DFT results

Task: estimate the LDA result for HfTi2VO8 [P2/m].
Answer: largest atomic spin magnetic moment 0.922 μ_B

Task: estimate the PET-OMAD-S (machine-learned potential) result for ordered In0.25Ga0.25Al0.5P [R3m] (remark: doubtful: the cell and its end members may not have kept one structure).
Answer: mixing energy relative to InAlP2 and GaAlP2 in the R3m structure 7.919 meV atom⁻¹

Q: What does PBE give for SnSi5 [P31m]?
A: The cell length a is 6.898 Å and the length of lattice vector c is 6.591 Å.

Task: estimate the PBE result for a (0 1 0) slab of Ni2AlAs [Pmc2_1] (5.6 Å thin film) (remark: doubtful: it includes the strain energy of another functional's geometry).
Answer: surface formation energy 0.84 J/m^2

Task: estimate the PBE result for a (1 0 0) slab of SrNi2Ge2 [I4/mmm] (6.3 Å thin film).
Answer: WF 3.67 eV

Q: What does PBE+D3(BJ) give for PtSSe [P2_1/m]?
A: The average interlayer distance d is 4.767 Å.

Task: estimate the PBEsol result for a (11-20) slab of In2NP [R3m] (3.8 Å thin film).
Answer: ionization potential (IP) 5.43 eV

Q: What does r²SCAN+D3(BJ) give for a neutral vacancy on the Se sublattice (V_Se) (6-fold site) in Bi3Se4 [R-3m] (simulation box of 28 atoms) (remark: doubtful)?
A: The electronic DOS in a window of about ±0.4 eV centered on the Fermi energy is 0.069 states/eV per atom.

Task: estimate the LDA result for ScZrCo2In [Cmmm].
Answer: heat of formation -0.42 eV atom⁻¹

Q: What does LDA give for a (1 0 0) slab of Ta2NbAl9 [C2/m] (8.5 Å thin film)?
A: The WF is 4.40 eV.

Task: estimate the AM05 result for a neutral Ga-on-As antisite (Ga_As) in ordered GaAs0.5Sb0.5 [P3m1] (vs. pure elements, 36 atoms/cell) (remark: doubtful: it includes the strain energy of another functional's geometry).
Answer: E_form 1.39 eV

Task: estimate the PBE result for Pb substituting for Li (site 1 of 2) in Li2TaNbO6 [R3] (1 in 8).
Answer: substitution energy E_sub 4.47 eV